Computed values

| Formula | Functional | Remark | Result |
|---|---|---|---|
| titanium aluminum carbide 312 (0001)/Sr$_2$PdO$_3$ (001) stack | r²SCAN+rVV10 | this method failed a lab check: work of separation | interface separation energy 3.50 J/m2 |
| amorphous-SiO$_2$/mostly crystalline HfO$_2$ interface with an oxide layer of Ba and Yb in a 50:50 ratio | r²SCAN with HSE06's opening | a learned potential made the glass; 4f levels left out | calculated slab bandgap 4.895 eV |
| bismuth stannate (110)/cubic lanthanum aluminate (110) | r²SCAN+rVV10 with HSE06 band edges | - | band offset VBM(Bi$_2$Sn$_2$O$_7$) − VBM(LaAlO$_3$) -0.67 eV |
| Ru$_7$B$_3$ (0001)/SrIn$_2$P$_2$ (0001) stack | r²SCAN+rVV10 | - | minimum distance across the interface d$_{min}$ 2.34 Å; potential step due to the interface dipole 0.41 eV |